Calculated properties

Formula; System; Theory; Remark; Shortest Ge-Ru distance from the solute [Å]; Shortest Ge-Ti distance from the solute [Å]; Bader charge of the Ge solute [e]; Hirshfeld magnetic moment of the Ge solute [μB]; Voronoi volume of the Ge solute [Å³]
interfacial Ge in the Ru(0001)/Ti-TiN(111) coincidence interface (Ti-terminated TiN); minimum-energy site, areal solute density 1/1.01 nm⁻², commensurate 16:13 surface cells, θ = 13.9°, ε(TiN) = 0.3%, 0.3%; DFT (r2SCAN); an idealized interface, with no sites tried inside the TiN; 2.63; 2.74; -0.30; 0.00; 14.7